Simulation summary

* amorphous Al<sub>2</sub>O<sub>3</sub> surface at a coverage of 7.2 OH per nm², C atom (in C12H31N4W; bonded to 3 H and N; 0.6 Å above the adsorbate-free surface's top heavy atom; one of 3 alike) of reacted W(NtBu)2(NMe2)2 (turned into C12H31N4W (with H from the slab, on O)), adsorbate coverage of 0.45 per nm²: HSE06 ΔSCF on r²SCAN+rVV10 geometries (remark: its lab check passed, but had no case like this; one small patch, and a learned potential made the glass; the surface is metastable, as it has a lower form; other products may be lower) C 1s core-level binding energy (CLBE, from the surface's pre-adsorption vacuum level, aligned to one measured peak) 290.64 eV
* clean NiSi(010) (Pnma setting, b the shortest axis), C atom (bonded to 3 H and C) of intact adsorbed EtOH, adsorbate coverage of 0.89 per nm²: PBEsol ΔSCF on r²SCAN+rVV10 geometries (remark: its lab check passed, but had no case like this; the thin slab distorts; the surface is metastable, as it has a lower form; the hole is probably overscreened in this small cell) C 1s core-level binding energy relative to E<sub>F</sub> (calibrated against one experimental peak) 285.54 eV
* amorphous SiO<sub>2</sub> surface at a coverage of 4.1 OH per nm², C atom (in a molecule with no bond to the surface; bonded to H and 2 C; one of 3 alike) of intact adsorbed pyridine, adsorbate coverage of 0.69 per nm²: r²SCAN ΔSCF on r²SCAN+rVV10 geometries (remark: its lab check passed, but had no case like this; one small patch, and a learned potential made the glass; the surface is metastable, as it has a lower form) C 1s core-level binding energy (CLBE, from the surface's pre-adsorption vacuum level, aligned to one measured peak) 290.56 eV
* clean Cu(111), C atom (bonded to H, 2 C and Hf; one of 10 alike) of intact adsorbed HfCp2Cl2, adsorbate coverage of 1.14 per nm²: r²SCAN ΔSCF on r²SCAN+rVV10 geometries (remark: its lab check passed, but had no case like this) C 1s core-level binding energy relative to E<sub>F</sub> (calibrated against one experimental peak) 284.86 eV
* hydroxylated MgO(111), with 13.1 bridging OH per nm², C atom (in C2F3O2; bonded to 2 O and C) of the adsorbed product of the step OH* + CF3COOH → O2CCF3* + H2O, coverage 1.09 per nm²: PBEsol ΔSCF on r²SCAN+rVV10 geometries (remark: its lab check passed, but had no case like this; the product may have lower forms; less sure, as electrons probably drifted into a level that the hole pulls down) C 1s core-level binding energy (CLBE, from the surface's pre-adsorption vacuum level, aligned to one measured peak) 291.74 eV
* clean Mo(110), C atom (bonded to 2 C and N, and to Mo of the surface) of intact adsorbed aniline, adsorbate coverage of 0.89 per nm²: PBEsol ΔSCF on r²SCAN+rVV10 geometries (remark: its lab check passed, but had no case like this) C 1s core-level binding energy relative to E<sub>F</sub> (calibrated against one experimental peak) 285.93 eV
* 4H-SiC(0001), with one H on each top Si atom, surface C atom (bonded to 4 Si; 0.6 Å below the surface's top heavy atom; one of 12 alike): PBEsol ΔSCF on r²SCAN+rVV10 geometries C 1s XPS binding energy on the vacuum scale with single-line experimental calibration 288.21 eV, XPS chemical shift of C 1s from the substrate component 0.05 eV
* hydroxylated wurtzite ZnO(0001) (5.6 bridging OH/nm²), C atom (in C2H3O2; bonded to 3 H and C) of reacted acetic acid (split into C2H3O2 (on Zn) and H (on O)), adsorbate coverage of 0.92 per nm²: PBEsol ΔSCF on r²SCAN+rVV10 geometries (remark: the slab has an unscreened polarization field; the slab's own field lowers the top's lines by roughly 0.2 eV against the substrate's; other products may be lower) C 1s core-level binding energy (CLBE, from the surface's pre-adsorption vacuum level, aligned to one measured peak) 289.00 eV